DFT results

bare monoclinic HfO2(-111), surface Hf atom (bonded to 6 O, and to N of the adsorbate; 1.1 Å below the adsorbate-free surface's top heavy atom) beside intact adsorbed SiMe2(NMe2)2, coverage 0.76 per nm² by HSE06 ΔSCF on r2SCAN+rVV10 geometries (remark: its lab check passed, but had no case like this; its calibration, in a metal, may not carry over; at best metastable, as a reacted form is lower; less sure for a transition metal in a compound) => core-level Hf 4f7/2 binding energy (from the vacuum level of the adsorbate-free surface, calibrated to one measured line) 21.76 eV
dried amorphous SiO2, with strained, exposed Si and 1.4 free OH per nm², Hf atom (bonded to 4 F, and to 3 O of the surface) of intact adsorbed HfF4, coverage 0.69 per nm² by r2SCAN ΔSCF on r2SCAN+rVV10 geometries (remark: its lab check passed, but had no case like this; one small patch, and a learned potential made the glass; the surface is metastable, as it has a lower form; partly dissociated, with a bond stretched by over 18%; its calibration, in a metal, may not carry over; at best metastable, as a reacted form is lower; less sure for a transition metal in a compound) => core-level Hf 4f7/2 binding energy (from the vacuum level of the adsorbate-free surface, calibrated to one measured line) 23.81 eV